According to r2SCAN+rVV10, tin at a substitutional site in trigonal tellurium (P3121, no. 152) has a distance from the Sn atom to its nearest neighbour, Te (charge -1) of 2.91 Å, a displacement of the Sn atom from the lattice site (charge -1) of 0.18 Å, a distance from the Sn atom to its nearest neighbour, Te (charge -2) of 2.93 Å and a displacement of the Sn atom from the lattice site (charge -2) of 0.19 Å.